First-principles data

Task: estimate the DFT (r2SCAN) result for La4Cu3Au (Pmm2).
Answer: total spin magnetization with SOC 0.15 μB per formula unit

Task: estimate the DFT (r2SCAN) result for Sr<sub>6</sub>PtZn<sub>2</sub> (P2<sub>1</sub>/c).
Answer: total spin magnetization with SOC 0.19 μB per formula unit

Task: estimate the DFT (r2SCAN) result for Ba4HgIn (P4/mmm).
Answer: total spin magnetization with SOC 0.26 μB per formula unit

Q: What does r2SCAN+rVV10 give for Sr<sub>6</sub>Bi<sub>2</sub>PSe (P2<sub>1</sub>/c)?
A: The total spin magnetization with SOC is 0.97 μB per formula unit.

Q: What does DFT (r2SCAN) give for La<sub>5</sub>Si<sub>2</sub>Te (I4/mcm)?
A: The total spin magnetization with SOC is 2.76 μB per formula unit.

Q: What does DFT (r2SCAN) give for Ca<sub>6</sub>SnGe<sub>2</sub> (Immm)?
A: The total spin magnetization with SOC is 1.77 μB per formula unit.

Task: estimate the DFT (r2SCAN) result for HfNi9Al2 (P4/mmm).
Answer: total spin magnetization with SOC 1.36 μB per formula unit

Q: What does r2SCAN+rVV10 give for Y<sub>5</sub>Cu<sub>2</sub>Te<sub>2</sub> (Cmce)?
A: The total spin magnetization with SOC is 0.87 μB per formula unit.

Task: estimate the DFT (r2SCAN) result for Sr<sub>4</sub>AgAu (P4/mmm).
Answer: total spin magnetization with SOC 0.13 μB per formula unit

Q: What does DFT (r2SCAN) give for Ti2Au3Zn (P-3m1)?
A: The total spin magnetization with SOC is 1.49 μB per formula unit.

Task: estimate the DFT (r2SCAN) result for Tl2HgNp3O12 (C2/m).
Answer: total spin magnetization with SOC 0.95 μB per formula unit

Task: estimate the DFT (r2SCAN) result for BiIrSr4 (C2/c).
Answer: total spin magnetization with SOC 0.25 μB per formula unit